Calculated properties

PET-MAD-S 1.6 (machine-learned potential) run on tetragonal Rh4Sc in I4/m (remark: without LO-TO splitting) finished: ω_max(Γ) = 242 cm⁻¹
EAM (force field) run on MgAu2AgAl2 in P-3m1 (remark: without LO-TO splitting) finished: ω_max(Γ) = 287 cm⁻¹
EAM (force field) run on orthorhombic Al2AuTi3 in Cmmm (remark: without LO-TO splitting) finished: ω_max(Γ) = 266 cm⁻¹
GGA-PBEsol run on hexagonal Ag7Au2 in P-62m (remark: without LO-TO splitting) finished: ω_max(Γ) = 172 cm⁻¹
GGA-PBEsol run on rhombohedral CoRh2Ru in R-3m (remark: without LO-TO splitting) finished: ω_max(Γ) = 261 cm⁻¹
GGA-PBEsol run on cubic BiInMg in F-43m (remark: without LO-TO splitting) finished: ω_max(Γ) = 196 cm⁻¹
GGA-PBEsol run on monoclinic Pd5Ti2 in C2/c (remark: without LO-TO splitting) finished: ω_max(Γ) = 249 cm⁻¹
PET-OMAD-S (machine-learned potential) run on CaCu2As2 in P-3m1 (remark: without LO-TO splitting) finished: ω_max(Γ) = 227 cm⁻¹
PET-OMat-S (machine-learned potential) run on monoclinic Sn4Pb2S3Se3 in P2/m (remark: without LO-TO splitting) finished: ω_max(Γ) = 194 cm⁻¹
SevenNet-0 (machine-learned potential) run on trigonal Co4MoNb in P-3m1 (remark: without LO-TO splitting) finished: ω_max(Γ) = 333 cm⁻¹
rVV10 run on CrGaSe3 in P21/m (remark: without LO-TO splitting) finished: ω_max(Γ) = 270 cm⁻¹
MEAM (force field) run on tetragonal NiFe3Mn in I4mm (remark: without LO-TO splitting) finished: ω_max(Γ) = 259 cm⁻¹
SevenNet-l3i5 (machine-learned potential) run on tetragonal NiMnSrAs2 in I-4m2 (remark: without LO-TO splitting) finished: ω_max(Γ) = 205 cm⁻¹
GGA-PBEsol run on tetragonal Cu2AgPt in I4/mmm (remark: without LO-TO splitting) finished: ω_max(Γ) = 227 cm⁻¹
PET-MAD-S 1.6 (machine-learned potential) run on rhombohedral Al3Cu3Ag in R3m (remark: without LO-TO splitting) finished: ω_max(Γ) = 334 cm⁻¹
GGA-PBEsol run on tetragonal Ag2BaSb2 in P4/nmm (remark: without LO-TO splitting) finished: ω_max(Γ) = 168 cm⁻¹
GGA-PBEsol run on monoclinic Al4Cu5Ni in Cm (remark: without LO-TO splitting) finished: ω_max(Γ) = 395 cm⁻¹
PET-OMAD-S+D3(BJ) (machine-learned potential) run on orthorhombic Au2RbAsS4 in I222 (remark: doubtful: it relaxed to a cell whose proportions differ from the given one's by over 8%; without LO-TO splitting) finished: ω_max(Γ) = 377 cm⁻¹
PET-MAD-S 1.6 (machine-learned potential) run on monoclinic YS2 in P21/c (remark: without LO-TO splitting) finished: ω_max(Γ) = 408 cm⁻¹
GGA-PBEsol run on monoclinic BiSnIn3 in P21/m (remark: without LO-TO splitting) finished: ω_max(Γ) = 113 cm⁻¹
optB88-vdW run on cubic PtGe2 in Fm-3m (remark: without LO-TO splitting) finished: ω_max(Γ) = 154 cm⁻¹
GGA-PBEsol run on tetragonal InIr2Zr in I4/mmm (remark: without LO-TO splitting) finished: ω_max(Γ) = 222 cm⁻¹
PET-OMat-S (machine-learned potential) run on monoclinic RuLa3Te in C2/m (remark: without LO-TO splitting) finished: ω_max(Γ) = 142 cm⁻¹
GGA-PBEsol run on orthorhombic Ga2BaSi2 in Cmcm (remark: without LO-TO splitting) finished: ω_max(Γ) = 382 cm⁻¹
GGA-PBEsol run on tetragonal CuK2O2 in I4/mmm (remark: without LO-TO splitting) finished: ω_max(Γ) = 761 cm⁻¹
PET-OMat-S (machine-learned potential) run on trigonal Sr3As2 in P-3m1 (remark: doubtful: it relaxed to a cell whose proportions differ from the given one's by over 8%; without LO-TO splitting) finished: ω_max(Γ) = 159 cm⁻¹
GGA-PBEsol run on trigonal Zn7AuPt2 in P3m1 (remark: without LO-TO splitting) finished: ω_max(Γ) = 232 cm⁻¹
GGA-PBEsol run on Ti3Mo2Co in P4/mmm (remark: without LO-TO splitting) finished: ω_max(Γ) = 296 cm⁻¹
SevenNet-0 (machine-learned potential) run on hexagonal BiBaLi in P63/mmc (remark: without LO-TO splitting) finished: ω_max(Γ) = 279 cm⁻¹
WC run on cubic ScNaCs2H6 in Fm-3m (remark: without LO-TO splitting) finished: ω_max(Γ) = 1322 cm⁻¹
r²SCAN run on tetragonal Sn4CuTi in P4/mcc (remark: without LO-TO splitting) finished: ω_max(Γ) = 286 cm⁻¹
GGA-PBEsol run on orthorhombic BiInAg in Immm (remark: without LO-TO splitting) finished: ω_max(Γ) = 171 cm⁻¹